DFT results

Q: What does r2SCAN+U+rVV10 give for MnPdCl6 (P-31c) (remark: the magnetic order is undecided)?
A: The maximum on-site magnetic moment is 4.47 Bohr magnetons, the saturation magnetic polarisation J_s is 0.00 T and the energy gain of the FM state over the most stable alternative spin configuration is -1 meV per magnetic atom.

Task: estimate the r2SCAN+U result for Co1 F4 Mn1 (P2/m) (remark: the magnetic order is undecided).
Answer: maximum on-site magnetic moment 4.25 Bohr magnetons, saturation magnetic polarisation J_s 0.32 T and energy gain of the FM state over the most stable alternative spin configuration -11 meV per magnetic atom

Q: What does r2SCAN give for Cl3 Eu1 Li1 (Pnma)?
A: The maximum on-site magnetic moment is 6.88 Bohr magnetons, the saturation magnetic polarisation J_s is 0.75 T and the energy gain of the FM state over the most stable alternative spin configuration is 1 meV per magnetic atom.

Task: estimate the r2SCAN+U result for Tl3TiF6 (Immm) (remark: the magnetic order is undecided).
Answer: maximum on-site magnetic moment 0.72 Bohr magnetons, saturation magnetic polarisation J_s 0.06 T and energy gain of the FM state over the most stable alternative spin configuration 0.0 meV per magnetic atom

Q: What does r2SCAN give for CsFeOSe (P41)?
A: The maximum on-site magnetic moment is 3.28 Bohr magnetons, the saturation magnetic polarisation J_s is 0.00 T and the energy gain of the FM state over the most stable alternative spin configuration is -516 meV per magnetic atom.

Q: What does r2SCAN+rVV10 give for RbCuCl3 (I4/mcm)?
A: The maximum on-site magnetic moment is 0.43 Bohr magnetons and the saturation magnetic polarisation J_s is 0.00 T.

Q: What does r2SCAN+U give for dilithium manganese silicate (Li₂MnSiO₄) (P1)?
A: The maximum on-site magnetic moment is 4.04 Bohr magnetons, the saturation magnetic polarisation J_s is 0.00 T and the energy gain of the FM state over the most stable alternative spin configuration is -51 meV per magnetic atom.

Task: estimate the r2SCAN result for Fe1 O4 Pt1 (P2/c).
Answer: maximum on-site magnetic moment 3.27 Bohr magnetons, saturation magnetic polarisation J_s 0.00 T, absolute DOS spin polarization at E_F 0.0 % and energy gain of the FM state over the most stable alternative spin configuration -17 meV per magnetic atom

Task: estimate the r2SCAN result for Cu1 S8 V4 (F4̄3m).
Answer: maximum on-site magnetic moment 1.29 Bohr magnetons, saturation magnetic polarisation J_s 0.27 T, absolute DOS spin polarization at E_F 81 % and energy gain of the FM state over the most stable alternative spin configuration 5 meV per magnetic atom

Q: What does r2SCAN give for Fe3 Na2 O6 (P1̄)?
A: The maximum on-site magnetic moment is 3.83 Bohr magnetons, the saturation magnetic polarisation J_s is 0.00 T and the energy gain of the FM state over the most stable alternative spin configuration is -74 meV per magnetic atom.

Q: What does r2SCAN give for Mn2GeP (Pmma)?
A: The maximum on-site magnetic moment is 3.38 Bohr magnetons, the saturation magnetic polarisation J_s is 1.19 T, the absolute DOS spin polarization at E_F is 5 % and the energy gain of the FM state over the most stable alternative spin configuration is 69 meV per magnetic atom.

Task: estimate the r2SCAN result for O6 Os1 Sb1 Tl2 (Imm2).
Answer: maximum on-site magnetic moment 1.16 Bohr magnetons, saturation magnetic polarisation J_s 0.00 T, absolute DOS spin polarization at E_F 0.0 % and energy gain of the FM state over the most stable alternative spin configuration -109.7 meV per magnetic atom

Task: estimate the r2SCAN result for Cr2 Mn1 S3 Te1 (Cm).
Answer: maximum on-site magnetic moment 4.30 Bohr magnetons, saturation magnetic polarisation J_s 0.93 T and energy gain of the FM state over the most stable alternative spin configuration 15 meV per magnetic atom

Q: What does r2SCAN give for KEuCu2Te4 (P4mm)?
A: The maximum on-site magnetic moment is 6.84 Bohr magnetons, the saturation magnetic polarisation J_s is 0.36 T, the absolute DOS spin polarization at E_F is 79 % and the energy gain of the FM state over the most stable alternative spin configuration is 0.0 meV per magnetic atom.

Task: estimate the r2SCAN+U result for FeClF (P21).
Answer: maximum on-site magnetic moment 3.41 Bohr magnetons, saturation magnetic polarisation J_s 0.00 T and energy gain of the FM state over the most stable alternative spin configuration -16.6 meV per magnetic atom

Task: estimate the r2SCAN result for LaCoC (P63/mmc).
Answer: maximum on-site magnetic moment 1.12 Bohr magnetons, saturation magnetic polarisation J_s 0.00 T and energy gain of the FM state over the most stable alternative spin configuration -141 meV per magnetic atom

Q: What does r2SCAN give for NaCa₂CmTe₄ (I4/mmm)?
A: The maximum on-site magnetic moment is 6.84 Bohr magnetons, the saturation magnetic polarisation J_s is 0.00 T and the energy gain of the FM state over the most stable alternative spin configuration is -3 meV per magnetic atom.

Task: estimate the PBE result for Heusler Fe₂TiSb.
Answer: maximum on-site magnetic moment 1.10 Bohr magnetons, saturation magnetic polarisation J_s 0.00 T, absolute DOS spin polarization at E_F 0.0 % and energy gain of the FM state over the most stable alternative spin configuration -35 meV per magnetic atom

Q: What does r2SCANh give for Bi1 Fe1 O6 Sr2 (P2₁/c)?
A: The maximum on-site magnetic moment is 3.95 Bohr magnetons, the saturation magnetic polarisation J_s is 0.00 T and the energy gain of the FM state over the most stable alternative spin configuration is -84 meV per magnetic atom.

Task: estimate the r2SCAN+U result for ScWO4 (P21) (remark: the magnetic order is undecided).
Answer: maximum on-site magnetic moment 0.47 Bohr magnetons, saturation magnetic polarisation J_s 0.17 T and energy gain of the FM state over the most stable alternative spin configuration 0.0 meV per magnetic atom

Task: estimate the r2SCAN result for RbKFe2O4 (C2221).
Answer: maximum on-site magnetic moment 3.49 Bohr magnetons, saturation magnetic polarisation J_s 0.00 T and energy gain of the FM state over the most stable alternative spin configuration -471 meV per magnetic atom

Q: What does PBE give for Ge2 Mn1 Sc2 (P4/mbm)?
A: The maximum on-site magnetic moment is 2.84 Bohr magnetons, the saturation magnetic polarisation J_s is 0.00 T, the absolute DOS spin polarization at E_F is 0.0 % and the energy gain of the FM state over the most stable alternative spin configuration is -68.9 meV per magnetic atom.

Task: estimate the r2SCAN result for Al1 As2 Li1 Mn1 (P4̄m2).
Answer: maximum on-site magnetic moment 3.92 Bohr magnetons, saturation magnetic polarisation J_s 0.00 T and energy gain of the FM state over the most stable alternative spin configuration -255 meV per magnetic atom

Q: What does r2SCAN+rVV10 give for Nb1 S4 Ta1 (R3m)?
A: The maximum on-site magnetic moment is 0.45 Bohr magnetons, the saturation magnetic polarisation J_s is 0.15 T, the absolute DOS spin polarization at E_F is 64 % and the energy gain of the FM state over the most stable alternative spin configuration is 1 meV per magnetic atom.

Task: estimate the r2SCAN result for Ni4 O9 Rb5 (Imm2) (remark: the magnetic order is undecided).
Answer: maximum on-site magnetic moment 0.93 Bohr magnetons, saturation magnetic polarisation J_s 0.16 T and energy gain of the FM state over the most stable alternative spin configuration 0.0 meV per magnetic atom

Task: estimate the r2SCAN result for Ag1 Si1 Th1 (P6₃/mmc) (remark: the magnetic order is undecided).
Answer: maximum on-site magnetic moment 0.12 Bohr magnetons, saturation magnetic polarisation J_s 0.06 T, absolute DOS spin polarization at E_F 45 % and energy gain of the FM state over the most stable alternative spin configuration 3 meV per magnetic atom

Task: estimate the PBEsol result for Ni1 Pd1 (P4/nmm).
Answer: maximum on-site magnetic moment 0.81 Bohr magnetons, saturation magnetic polarisation J_s 0.45 T, absolute DOS spin polarization at E_F 73 % and energy gain of the FM state over the most stable alternative spin configuration 15 meV per magnetic atom

Q: What does r2SCAN+U give for F9 K2 Ti2 (P1)?
A: The maximum on-site magnetic moment is 0.64 Bohr magnetons, the saturation magnetic polarisation J_s is 0.06 T and the energy gain of the FM state over the most stable alternative spin configuration is 0.0 meV per magnetic atom.

Q: What does r2SCAN give for Au1 Bi4 S3 Te5 (R3m) (remark: the magnetic order is undecided)?
A: The maximum on-site magnetic moment is 0.24 Bohr magnetons, the saturation magnetic polarisation J_s is 0.03 T, the absolute DOS spin polarization at E_F is 70 % and the energy gain of the FM state over the most stable alternative spin configuration is 0.0 meV per magnetic atom.

Task: estimate the r2SCAN+U result for Co1 Cs1 K1 O3 (Cmcm).
Answer: maximum on-site magnetic moment 2.17 Bohr magnetons, saturation magnetic polarisation J_s 0.00 T and energy gain of the FM state over the most stable alternative spin configuration -29 meV per magnetic atom

Q: What does r2SCAN+U give for LiZnNiF6 (Pc) (remark: the magnetic order is undecided)?
A: The maximum on-site magnetic moment is 0.96 Bohr magnetons, the saturation magnetic polarisation J_s is 0.00 T and the energy gain of the FM state over the most stable alternative spin configuration is 0.0 meV per magnetic atom.

Q: What does PBE give for Co2 O5 V1 (P1̄)?
A: The maximum on-site magnetic moment is 0.35 Bohr magnetons, the saturation magnetic polarisation J_s is 0.16 T, the absolute DOS spin polarization at E_F is 88 % and the energy gain of the FM state over the most stable alternative spin configuration is 3 meV per magnetic atom.